According to ωB97M-V//ωB97X-D3(BJ), the reactant complex of the gas-phase protolysis HfCl3F + HF → HfCl2F2 + HCl (singlet) (remark: not checked against measurements) has a H − H(separated reactants) at 298 K of -33.0 kJ mol⁻¹.
At the r2SCAN-D4//ωB97X-D3(BJ) level, the reactant complex of the gas-phase insertion CoCl2 + SiCl2 → Co(SiCl3)Cl (quartet) (remark: not checked against measurements) shows a H − H(separated reactants) at 298 K of -125.0 kJ mol⁻¹.
At the PW6B95-D3(BJ)//ωB97X-D3(BJ) level, the pre-reaction complex of the gas-phase protolysis Ti(NH<sub>2</sub>)F<sub>3</sub> + NH<sub>3</sub> → Ti(NH<sub>2</sub>)<sub>2</sub>F<sub>2</sub> + HF (singlet state) (remark: not checked against measurements) shows a H − H(separated reactants) at 298 K of -60.7 kJ mol⁻¹.
According to PBE0-D3(BJ)//ωB97X-D3(BJ), the product-side complex on the gas-phase ligand-exchange pathway from MoOCl<sub>4</sub> + Ga(CH<sub>3</sub>)<sub>3</sub> to MoO(CH<sub>3</sub>)Cl<sub>3</sub> + Ga(CH<sub>3</sub>)<sub>2</sub>Cl (singlet state) (remark: not checked against measurements) has a H − H(separated reactants) at 298 K of -123.4 kJ mol⁻¹.
According to PW6B95-D3(BJ)//ωB97X-D3(BJ), an intermediate species in the gas-phase formation of WO<sub>2</sub>(GeH<sub>2</sub>Cl)Cl from WO<sub>2</sub>Cl<sub>2</sub> and GeH<sub>2</sub> via insertion (on the singlet surface, new bonds made with the old ones still present) (remark: not checked against measurements) has a H − H(separated reactants) at 298 K of -128.1 kJ mol⁻¹.
At the ωB97M-V//ωB97X-D3(BJ) level, the reactant complex of the gas-phase insertion ScCp2Cl + SiCl2 → Sc(SiCl3)Cp2 (singlet state) (remark: not checked against measurements) shows a H − H(separated reactants) at 298 K of -113.6 kJ mol⁻¹.
At the PW6B95-D3(BJ)//ωB97X-D3(BJ) level, the reactant complex of the gas-phase oxidative addition Ru(cod)(CO)2 + SiH2Cl2 → RuH(SiHCl2)(cod)(CO)2 (singlet; cod: 1,5-cyclooctadiene) (remark: not checked against measurements) shows a H − H(separated reactants) at 298 K of -29.5 kJ mol⁻¹.
At the PW6B95-D3(BJ)//ωB97X-D3(BJ) level, the reactant complex for gas-phase oxidative addition of CH<sub>3</sub>OH to IrCl(CO)<sub>2</sub> to give IrH(CH<sub>3</sub>O)Cl(CO)<sub>2</sub> (singlet state) (remark: not checked against measurements) shows a H − H(separated reactants) at 298 K of -113.1 kJ mol⁻¹.